Computed values

* Os4Re4Ge3Si10 (C2/c): HSE06 hybrid DFT computed bandgap 0.74 eV
* NiCs2GeO4 (Pca2_1): r²SCAN+U (remark: the magnetic order is undecided) total magnetic moment per atom 0.00 μB per atom
* AgHg2AlTe4 (I-42m), temperature: 600, bands: hse06, carriers: holes, doping: 19: AMSET without the carriers' screening of phonons (r²SCAN's bands fitted to HSE06's, with spin-orbit coupling) AMSET-predicted Seebeck coefficient α at nh = 10¹⁹ cm⁻³ and T = 600 K 380 μV/K, AMSET power factor S²σ at optimal hole doping at 600 K 10.9 μW/(cm K²), peak thermoelectric power factor (PF) for holes along the most favorable axis calculated with AMSET at 600 K 10.9 μW/(cm K²), AMSET p-type PF_best/PF_worst at 600 K and the optimal doping for the best axis 1.0, figure of merit zT at 600 K and optimal hole doping, using an assumed value of κl 0.46
* Sb2Te (P-3m1): rev-vdW-DF2 V/N 30.7 A^3/atom